First-principles data

compound	space group	case	functional	remark	result	experiment
Ir$_{8}$Ni	I4/mmm	-	DFT-r2SCAN	-	near-Fermi-level density of states (DOS, window half-width ≈ 0.2 eV) 1.073 states/eV per atom	-
Ge$_{3}$Si$_{2}$C	P3m1	neutral vacant germanium site (next to 3 Ge and 1 Si), 24 atoms/cell	GFN1-xTB (tight binding)	-	near-Fermi-level density of states (DOS, window half-width ≈ 0.4 eV) 0.311 states/eV per atom	-
ZnPS$_{3}$	-	neutral vacant phosphorus site in a sheet, 30 atoms/cell	HISS	doubtful	EA 4.62 eV	-
W$_{8}$Sn$_{4}$TeS$_{15}$Se$_{8}$	P1	-	SOGGA11	-	theoretical largest eigenvalue gap in the neighborhood of the Fermi level 0.479 eV; theoretical gap between the highest occupied and lowest unoccupied levels 0.479 eV	-
BaSrMgIn	F-43m	(110) surface, 5.8 Å film	DFT-r2SCAN	-	avg. NN distance r$_{NN}$ 3.301 Å; distance between the top and bottom atomic planes of the slab 4.197 Å; separation of the closest pair of atoms 3.205 Å	-
Au$_{5}$Ag	P$\bar{6}$2m	(10$\bar{1}$0) surface plane, t$_{film}$ = 8.6 Å	r2SCAN+SOC	doubtful: it includes the strain energy of another functional's geometry	specific surface energy 1.12 J/m^2	-
MnFe$_{3}$N$_{4}$	I$\bar{4}$2m	cobalt-for-manganese substitution, substitution level 1/4	PET-OMat-S (machine-learned potential)	-	energy of substitution 0.78 eV	-
VTeI	P2$_{1}$/m	two-dimensional structure, 1-layer-thick film	rev-vdW-DF2	-	total magnetic moment per atom 0.67 Bohr magnetons per atom	-
BaSr$_{3}$Zn$_{2}$	C2/m	-	PET-OMat-S (machine-learned potential)	-	bulk elastic modulus 15 GPa	-
Co5PtAl8	P2/m	-	PET-OMat-S (machine-learned potential)	-	bulk elastic modulus 145 GPa	-
CaTi$_{2}$O$_{4}$	Cmcm	-	rev-vdW-DF2	-	near-Fermi-level density of states (DOS, window half-width ≈ 0.4 eV) 0.427 states/eV per atom	-
TlCNS	Pbcm	(010) surface plane, t$_{film}$ = 13.3 Å	DFT-r2SCAN	-	specific surface energy 0.17 J/m^2	-
Ti$_{4}$NiCu	P4/mmm	manganese-for-nickel substitution, substitution level 1/4	HISS	-	near-Fermi-level density of states (DOS, window half-width ≈ 0.4 eV) 0.489 states/eV per atom	-
Ti$_{8}$Si$_{2}$C$_{3}$N$_{3}$	P$\bar{3}$m1	tin-for-silicon substitution, doped with 25% tin	r2SCAN+SOC	-	near-Fermi-level density of states (DOS, window half-width ≈ 0.4 eV) 0.324 states/eV per atom	-
Y$_{3}$SeS$_{2}$	P$\bar{3}$m1	neutral vacant yttrium site (next to 3 S and 3 Se), 24-atom host supercell, chemical potentials taken from the elemental phases	rev-vdW-DF2	doubtful: it includes the strain energy of another functional's geometry	ΔE$_{f}$ 1.07 eV	-
FeGe2	-	(100) film, about 9 Å thick, with Sn for the outermost Ge	DFT-HSE06	-	theoretical VBM–CBM gap 0.00 eV	-
Ta	Im-3m	(311) surface, 3.5 Å film	HSE12s	-	theoretical VBM–CBM gap 0.00 eV	bulk Ta (Im-3m): band gap 0 eV (a metal, no gap)
Zn2SiO4	I-42d	Ru substituting for Zn, 1 in 16	r2SCAN+rVV10	doubtful: a missing or small moment may come from starting with too little spin, or none	net magnetic moment of the simulation cell (spin only) 2 μB; largest atomic spin magnetic moment 1.359 μB	-
Mn$_{3}$Ga$_{2}$Al	Cmmm	(100) surface plane, t$_{film}$ = 5.7 Å	DFT-r2SCAN	-	theoretical VBM–CBM gap 0.00 eV	-
Ni$_{8}$AgCu$_{4}$Sn$_{3}$	Pmmm	cobalt-for-nickel substitution (next to 2 Ag, 4 Cu, 4 Ni and 2 Sn), substitution level 1/16	r2SCAN+rVV10	-	energy of substitution 0.81 eV	-
LuBiO3	Pnma	(100) surface, 12.2 Å film	HISS+SOC	doubtful: it includes the strain energy of another functional's geometry	specific surface energy 0.91 J/m^2	-
CrRh$_{2}$Co	I4/mmm	-	DFT-r2SCAN	-	cell parameter a 3.892 Å; lattice parameter c 6.988 Å; crystallographic density D$_{x}$ 9.938 g/cm^3; avg. NN distance r$_{NN}$ 2.615 Å; separation of the closest pair of atoms 2.615 Å	-
Au$_{7}$In$_{6}$Sn$_{2}$	R3	gallium-for-indium substitution (11-fold site), substitution level 1/12	r2SCAN+SOC	-	near-Fermi-level density of states (DOS, window half-width ≈ 0.4 eV) 0.376 states/eV per atom	-
YbPdTl	P31m	zinc-for-thallium substitution, substitution level 1/9	HISS	doubtful	near-Fermi-level density of states (DOS, window half-width ≈ 0.4 eV) 0.366 states/eV per atom	-